## NbSeSH (space group R3m), (1,1) superlattice
r2SCAN+D3(BJ) results
mh* (harmonic average over directions): 0.877 mₑ
modulus of rigidity (Hill average): 38.01 GPa
modulus of elasticity (Hill average): 93.53 GPa
c11: 224.3 GPa
c12: 65.84 GPa
c13: 10.43 GPa

## Cs₂LuScTe₄ (space group R3̄m), (1,1) superlattice
r2SCAN+D3(BJ) results
ΔEf: -1.53 eV per atom

## CdHgSn₂Se₂ (space group Pccm), (1,1) superlattice
DFT (LDA) results
remark: doubtful
near-Fermi-level density of states (DOS, window half-width ≈ 0.4 eV): 0.186 states/eV per atom

## Mo₂AlN (space group P6̄m2)
SCAN results
near-Fermi-level density of states (DOS, window half-width ≈ 0.4 eV): 0.624 states/eV per atom

## TiCo (space group Pm-3m)
PBEsol+DMFT results
maximum dynamically screened moment of a d shell in the paramagnetic state: 0.428 μ_B
largest instantaneous d-electron local moment: 1.623 μ_B
quasi-particle mass in units of the bare band mass: 1.596

## CrMoP₂ (space group P6̄m2), (2,2) superlattice
r2SCAN-L results
near-Fermi-level density of states (DOS, window half-width ≈ 0.4 eV): 0.576 states/eV per atom

## Ni₂CuAuSn₈ (space group P4/mmm), (1,1) superlattice
MACE-MPA-0 (machine-learned potential) results
bulk elastic modulus: 72 GPa

## Mn₂SSe₂, atomically thin sheet, bilayer, 180° twist, Se on top of Se
DFT (r2SCAN) results
near-Fermi-level density of states (DOS, window half-width ≈ 0.2 eV): 0.268 states/eV per atom
spin polarization ratio near the Fermi energy: 99.98 %
max. atomic spin moment ms: 4.017 μ_B